{"formula": "fluorinated (-111) face of monoclinic-phase HfO2 carrying 18.3 fluorine atoms per square nanometer", "case": "C atom (bonded to 3 H and Si; one of 3 alike) of intact adsorbed SiMe3(NMe2), coverage 0.76 per nm²", "xc": "r2SCAN on r2SCAN+rVV10 geometries", "remark": "the surface is metastable, as it has a lower form; a bond of the surface opens", "ground-state Bader charge of C [e]": -0.85, "Bader charge of C with the core hole (hole charge included) [e]": -1.42, "increase in the adsorbate's Bader electron population with the core hole (an overestimate of the charge transfer)": 0.06, "max–min spread in initial-state C 1s chemical shifts among like atoms [eV]": 0.22}
{"formula": "bare Ru(0001)", "case": "C atom (in C14H17Ru; bonded to 2 H and C, and to 2 Ru of the surface) of the adsorbed product of the step Ru(EtCp)2 → C14H17Ru* + H* (Ru(EtCp)2 dissociates at a C-H bond of an ethyl's CH3), coverage 0.99 per nm²", "xc": "r2SCAN on r2SCAN+rVV10 geometries", "remark": "the product may have lower forms", "ground-state Bader charge of C [e]": -0.25, "Bader charge of C with the core hole (hole charge included) [e]": -1.04, "increase in the adsorbate's Bader electron population with the core hole (an overestimate of the charge transfer)": 0.75}